First-principles data

[mBEEF] BiNbO4 (P-1), substitutional strontium on the bismuth site (6-fold site), x_Sr = 25%: total magnetic moment per cell = 0.999 Bohr magnetons, maximum site-projected spin moment = 0.171 Bohr magnetons
[DFT-PBEsol] In2AlP2As (P3m1), substitutional zinc on the indium site (site 1 of 4), 1 out of 16 (remark: doubtful): total magnetic moment per cell = 0.192 Bohr magnetons, maximum site-projected spin moment = 0.017 Bohr magnetons
[MS0] V3MnGa2C2 (P3m1), neutral hydrogen interstitial, 32-atom simulation cell (remark: doubtful): total magnetic moment per cell = 10.9 Bohr magnetons
[DFT-r2SCAN] Y6ScGaN8 (R-3m), substitutional silicon on the nitrogen site (site 2 of 4), 1 out of 24: total magnetic moment per cell = 1 Bohr magnetons, maximum site-projected spin moment = 0.364 Bohr magnetons
[AM05] Ba2LaRuO6 (R-3), substitutional yttrium on the lanthanum site, 1 out of 4 (remark: not the ground state; doubtful: the moment doesn't fit the electron count, so bands are partly filled on this k-mesh): total magnetic moment per cell = 8.41 Bohr magnetons, maximum site-projected spin moment = 1.735 Bohr magnetons
[DFT-r2SCAN] Sn2GeSi3N8 (R3m), substitutional indium on the tin site (6-fold site), 1 out of 4: total magnetic moment per cell = 1 Bohr magnetons, maximum site-projected spin moment = 0.136 Bohr magnetons
[DFT-r2SCAN] CsYCdBr6 (P312), neutral cesium self-interstitial, 27-atom simulation cell: total magnetic moment per cell = 1 Bohr magnetons, maximum site-projected spin moment = 0.451 Bohr magnetons
[M11] Na5BrI4 (I4/mmm), Te substituting for I (site 2 of 2), 1 in 12: total magnetic moment per cell = 1 Bohr magnetons, maximum site-projected spin moment = 0.545 Bohr magnetons
[DFT-r2SCAN] MgS2O7 (P-1), substitutional vanadium on the sulfur site (4-fold site), 1 out of 8: total magnetic moment per cell = 1 Bohr magnetons, maximum site-projected spin moment = 0.599 Bohr magnetons
[DFT-PBEsol] MgAl2O4 (Cmcm), substitutional sodium on the magnesium site, 1 out of 6 (remark: doubtful: the moment doesn't fit the electron count, so bands are partly filled on this k-mesh): total magnetic moment per cell = 0.837 Bohr magnetons, maximum site-projected spin moment = 0.203 Bohr magnetons
[r²SCAN+rVV10] CdZn5S5Se (R3), neutral copper interstitial, 24-atom simulation cell (remark: doubtful): total magnetic moment per cell = 0.333 Bohr magnetons, maximum site-projected spin moment = 0.052 Bohr magnetons
[DFT-PBEsol] In6As5Sb (C2), substitutional iron on the indium site (next to 4 As), 1 out of 24 (remark: doubtful: the moment doesn't fit the electron count, so bands are partly filled on this k-mesh): total magnetic moment per cell = 4.496 Bohr magnetons, maximum site-projected spin moment = 3.178 Bohr magnetons